Computed values

Sn3Pb3S2Te4 in Pm, +1% uniaxial strain along [100]; N12; ΔE vs. the undeformed cell 0.308 meV atom⁻¹; longitudinal stress in uniaxial tension (+) or compression (−) 0.333 GPa
Sr2Cu3O5 in Cmmm, +1.6% uniaxial strain along [100]; SevenNet-0 (machine-learned potential); ΔE vs. the undeformed cell 1.710 meV atom⁻¹; longitudinal stress in uniaxial tension (+) or compression (−) 2.503 GPa
Ta3O8 in Pmma, -0.75% uniaxial strain along [010]; SevenNet-l3i5 (machine-learned potential); ΔE vs. the undeformed cell 1.227 meV atom⁻¹; longitudinal stress in uniaxial tension (+) or compression (−) -3.729 GPa
TiNbN2 in P4/mmm, +1.6% biaxial strain in the (001) plane; DFT-r2SCAN (remark: doubtful); ΔE vs. the undeformed cell 10.37 meV atom⁻¹
CsIn3 in I-4m2, -0.5% uniaxial strain along [001]; PET-OMAD-S (machine-learned potential); ΔE vs. the undeformed cell 0.117 meV atom⁻¹; longitudinal stress in uniaxial tension (+) or compression (−) -0.213 GPa
Cd3Zn2Te5 in Cm, +1.6% biaxial strain in the (100) plane, other dimensions held; DFT-PBEsol; ΔE vs. the undeformed cell 4.625 meV atom⁻¹; mean biaxial stress (tension positive) 1.542 GPa
PtPd2Au in P4/mmm, +1% biaxial strain in the (001) plane; HSE12s+SOC (remark: doubtful); ΔE vs. the undeformed cell 1.311 meV atom⁻¹
Pd2Cu2Ag3 in Cm, +3% biaxial strain in the (010) plane; EAM (force field); ΔE vs. the undeformed cell 5.314 meV atom⁻¹; mean biaxial stress (tension positive) 1.546 GPa
IrCuZnGa in I-4m2, +2.4% biaxial strain in the (001) plane; PET-OMat-S (machine-learned potential); ΔE vs. the undeformed cell 4.695 meV atom⁻¹; mean biaxial stress (tension positive) 1.721 GPa
Cd3Zn5Se4Te4 in R3m, -2.25% uniaxial strain along [0001], other dimensions held; DFT-PBEsol; ΔE vs. the undeformed cell 4.520 meV atom⁻¹; longitudinal stress in uniaxial tension (+) or compression (−) -2.193 GPa
TiNb15 in Pm-3m, +2.4% biaxial strain in the (110) plane; PET-OMAD-S (machine-learned potential); ΔE vs. the undeformed cell 5.898 meV atom⁻¹; mean biaxial stress (tension positive) 2.338 GPa
Cu2HfTe3 in C2/m, -1.2% uniaxial strain along [100]; SevenNet-0 (machine-learned potential); ΔE vs. the undeformed cell 0.505 meV atom⁻¹; longitudinal stress in uniaxial tension (+) or compression (−) -0.535 GPa
tetradymite-type Bi2Te2Se in R-3m, +1.5% uniaxial strain along [1-100]; r2SCAN+D3(BJ); ΔE vs. the undeformed cell 1.328 meV atom⁻¹; longitudinal stress in uniaxial tension (+) or compression (−) 0.866 GPa
La2Zr2O7 in Fd-3m, +2.4% biaxial strain in the (111) plane, other dimensions held; DFT-PBEsol; ΔE vs. the undeformed cell 18.92 meV atom⁻¹; mean biaxial stress (tension positive) 8.471 GPa
rhombohedral graphite (C) in R-3m, -1.2% uniaxial strain along [1-100]; rev-vdW-DF2 (remark: doubtful: the cells may differ in a second way, such as a distortion that only some of them made, so their differences needn't come from the stated change); ΔE vs. the undeformed cell 4.113 meV atom⁻¹; longitudinal stress in uniaxial tension (+) or compression (−) -12.13 GPa
Fe3PtNi4 in C2/m, -3% biaxial strain in the (010) plane; PET-OMat-S (machine-learned potential); ΔE vs. the undeformed cell 14.74 meV atom⁻¹; mean biaxial stress (tension positive) -7.043 GPa
CsRbV2N4 in F-43m, -3.6% biaxial strain in the (001) plane; MS-PBEl; ΔE vs. the undeformed cell 18.99 meV atom⁻¹; mean biaxial stress (tension positive) -4.413 GPa
Zn2Sn2BiAsSb2 in P1, +2.4% uniaxial strain along [001]; SevenNet-l3i5 (machine-learned potential); ΔE vs. the undeformed cell 1.938 meV atom⁻¹; longitudinal stress in uniaxial tension (+) or compression (−) 0.822 GPa
Co3Ni in P6_3/mmc, -2.4% uniaxial strain along [1-100], other dimensions held; MEAM (force field); ΔE vs. the undeformed cell 7.377 meV atom⁻¹; longitudinal stress in uniaxial tension (+) or compression (−) -9.214 GPa
AgInTeS in I2_12_12_1, -1% uniaxial strain along [100]; DFT-r2SCAN; ΔE vs. the undeformed cell 0.202 meV atom⁻¹; longitudinal stress in uniaxial tension (+) or compression (−) -0.213 GPa
C4H4GaI3N2 in P-1, -3.6% biaxial strain in the (010) plane; rVV10; ΔE vs. the undeformed cell 5.200 meV atom⁻¹; mean biaxial stress (tension positive) -1.308 GPa
alpha-HgS, +1.5% biaxial strain in the (11-20) plane; DFT (LDA); ΔE vs. the undeformed cell 2.986 meV atom⁻¹; mean biaxial stress (tension positive) 1.478 GPa
Cu2ZnGeSe4 in Pmn2_1, -1.6% biaxial strain in the (100) plane; DFT-PBEsol; ΔE vs. the undeformed cell 4.289 meV atom⁻¹; mean biaxial stress (tension positive) -1.938 GPa
HfTi3C2N2 in Pmmm, +0.5% biaxial strain in the (001) plane; MACE-MPA-0 (machine-learned potential); ΔE vs. the undeformed cell 0.976 meV atom⁻¹; mean biaxial stress (tension positive) 2.959 GPa